crystal	symmetry	case	functional	remark	result	measured
(10-11)-oriented S2 Sb2 Sn1 Te2 surface	R-3m	3.5 Å slab	LDA	-	density of electronic states g(E) within roughly 0.2 eV on either side of the Fermi level 0.226 states/eV per atom	-
(001)-oriented rutile-type silica surface	-	5.4 Å slab	HSE06@PBE	-	E_vac − E_VBM 9.33 eV	SiO2 (amorphous): ionisation energy = 9.4 eV
cubic Laves phase ZrNi2	-	substitutional Fe impurity at the Ni site, with 25% iron	GGA-PBEsol	-	lattice parameter along the a axis 6.861 Å; average distance from the dopant site to its 6 nearest neighbors 2.435 Å; lattice volume change on a per-atom basis -0.478 %	-
(0001)-oriented dhcp palladium surface	-	4.5 Å slab	optB88-vdW	-	theoretical bandgap 0.00 eV	bulk Pd (Fm-3m): band gap = 0 eV (a metal, no gap)
Se1 Te1 Ti1	P3m1	2D slab, 5-layer slab	PBE+D3(BJ)	-	cleavage energy E_cl 0.60 J/m2	-
Ge1 Ru1	Pm-3m	neutral Ge-on-Ru antisite defect, supercell of 32 atoms	vdW-DF	-	theoretical HOMO-LUMO gap 0.000 eV	-
TiBrCl	P4/nmm	(100) surface, 4.6 Å film	GGA-PBE	-	average nearest-neighbor distance 2.573 Å; z_max − z_min of the slab's atomic positions 2.816 Å; closest atom–atom distance 2.527 Å	-
(100)-oriented Ge1 Pt2 Si1 surface	Pmma	9.8 Å slab	optB88-vdW	doubtful	work function Φ 5.04 eV	-
C2 Si1 W1	R3m	substitutional B impurity at the Si site, 1 in every 7 substituted	GGA-PBE	-	density of electronic states g(E) within roughly 0.4 eV on either side of the Fermi level 0.352 states/eV per atom	-
HfTiC2	P4/mmm	-	GGA-PBEsol	-	volume per atom 11.2 Å^3/atom	-
BeZn2S3	P3m1	(11-20) surface, 5.5 Å film	HSE06@PBE	-	E_vac − E_VBM 6.99 eV	-
(101)-oriented ThCr2Si2-type BaRu2As2 surface	-	7.9 Å slab	GGA-PBE	-	E_surf 1.21 J/m2	-
cesium metaarsenite	Pbcm	-	GGA-PBEsol	-	volume per atom 22.1 Å^3/atom	-
As1 In2 Sb1	P3m1	-	GGA-PBE	-	volume per atom 33.0 Å^3/atom	-
(11-20)-oriented Al1 Cu1 surface	P-6m2	13.8 Å slab	PET-OMAD-S (machine-learned potential)	-	E_surf 1.22 J/m2	-
TiSi	Cmmm	(010) surface, 10.5 Å film	revPBE	-	work function Φ 3.52 eV	-